Computed values

PBEsol ΔSCF on r2SCAN+rVV10 geometries predicts that a surface Hf atom (bonded to 6 O, and to O of the adsorbate; 1.8 Å below the adsorbate-free surface's top heavy atom) beside intact adsorbed tBuCOOH on hydroxylated monoclinic HfO2(-111), with 2.3 terminal OH and 2.3 bridging OH per nm² (coverage 0.76 per nm²) (remark: its lab check passed, but had no case like this; its calibration, in a metal, may not carry over; at best metastable, as a reacted form is lower; less sure for a transition metal in a compound) has a BE(Hf 4f7/2) relative to E_vac of the surface prior to adsorption (single-line experimental calibration) of 21.17 eV.
HSE06 ΔSCF on r2SCAN+rVV10 geometries predicts that a Hf atom (in Cl3H2HfO3Si; bonded to O and 3 Cl, and to O of the surface) of the adsorbed product of the step Si-O-H* + HfCl4 → Si-O-HfCl3* + HCl (earlier: SiCl4 binds at O-H and loses Cl as HCl, then H2O replaces the grafted group's Cl with OH, releasing HCl (three times)) on α-cristobalite SiO2(101) with 4.9 single silanols per nm² (coverage 0.61 per nm²) (remark: its lab check passed, but had no case like this; its calibration, in a metal, may not carry over; the product may have lower forms; less sure for a transition metal in a compound) has a BE(Hf 4f7/2) relative to E_vac of the surface prior to adsorption (single-line experimental calibration) of 23.06 eV.